α-cristobalite SiO2(101) with 4.9 single silanols per nm², band of the Zr-O stretch of O bonded to Hf and Zr (mixed with the Hf-O stretch of O bonded to Hf and Zr; one mode per cell) at the reacting site after the step Hf-O-H* + ZrCl4 → Hf-O-ZrCl3* + HCl (earlier: HfCl4 binds at O-H and loses Cl as HCl, then H2O replaces the grafted group's Cl with OH, releasing HCl (three times)), 1.6 nm² cell / PBEsol (remark: not checked against measurements; the product may have lower forms; less sure, as it couples to atoms that were held) / infrared intensity (per cell, field normal to the surface): 14 km/mol